With r2SCAN+rVV10, we obtain for Cs5OCl2F [Cmc21] a formation energy of -2.06 eV/atom.